First-principles data

r2SCAN+rVV10 gives Ca1 O5 Si1 Ti1 [C2/c] a bulk modulus K of 140 GPa. Experimentally, it has a bulk modulus of 131.4 GPa (titanite A2/a, isothermal, high-pressure A2/a phase, fit to data above 3.6 GPa, K' fixed at 4, high-pressure X-ray diffraction).